When a free-standing (001) slab of tetragonal (P42/nmc) Hf0.5Zr0.5O2 with 2 cation layers (orientation given in the axes of a 3.6 × 3.6 × 5.2 Å cell, Hf planes alternating with Zr planes, 2 H2O per surface, in-plane cell area 26 Å²) is calculated with HSE06 on r2SCAN+rVV10 geometries (remark: not checked against measurements; it may have no barrier to the lower form; sensitive to the arrangement of H; only metastable), the absolute electrostatic potential energy difference between the vacuum regions on either side of the slab is 0.53 eV.
When an isolated slab of 10 cation layers cleaved from bulk α-Ga2O3 (corundum, R-3c) along the (10-10) plane (H2O adsorbed on both surfaces at 3 per 67 Å² each, indexed to lattice parameters 5.0, 5.0 and 13.4 Å) is calculated with PBEsol on r2SCAN+rVV10 geometries (remark: not checked against measurements; sensitive to the arrangement of H), the absolute electrostatic potential energy difference between the vacuum regions on either side of the slab is 0.00 eV.